Calculated properties

harmonic transition-state theory on r2SCAN+rVV10//rev-vdW-DF2 run on the reaction N2H4* + O* → NH2NH* + OH* on Ru(10-15) (remark: the same calculation in rev-vdW-DF2 missed its lab check on barriers; the barrier may be too low, as DFT didn't follow the whole path) finished: log10(kf/s⁻¹) at 200 °C, per site at unit coverages = 5.5, log10(kf/s⁻¹) at 300 °C, per site at unit coverages = 6.7, log10(kf/s⁻¹) at 400 °C, per site at unit coverages = 7.5, log10 kb (s⁻¹ per site, unit coverages) at 300 °C = 5.1